DFT results

unsupported 8-cation-layer (101) slab cleaved from ferroelectric o-Hf0.5Zr0.5O2 (Pca21), polar axis c, Hf and Zr in alternate planes, in-plane lattice relaxed, with areas as cut, with 1 × (OH⁻ added on the positive face and H⁺ added on the negative face) per 37 Å² cell by one-shot HSE06 on r2SCAN+rVV10 orbitals and geometries (remark: not checked against measurements; sensitive to the arrangement of H; the k-mesh can miss a band edge) -> ionization potential E_vac − E_VBM at the positively polarized surface 7.00 eV, IE of the P⁻ face 7.05 eV, P+ surface electron affinity 1.42 eV, EA (negative polar face) 1.47 eV, computed VBM–CBM gap (counting any surface states) 5.58 eV
unsupported 5-cation-layer (111) slab cleaved from ferroelectric o-HfO2 (Pca21), polarization along c, 1 OH⁻ adsorbed on the positive surface and 1 H⁺ on the negative surface per 45 Å² cell by r2SCAN+rVV10 (remark: not checked against measurements; sensitive to the arrangement of H; the k-mesh can miss a band edge) -> ionization potential E_vac − E_VBM at the positively polarized surface 6.51 eV, IE of the P⁻ face 6.02 eV, P+ surface electron affinity 2.06 eV, EA (negative polar face) 1.57 eV, computed VBM–CBM gap (counting any surface states) 4.45 eV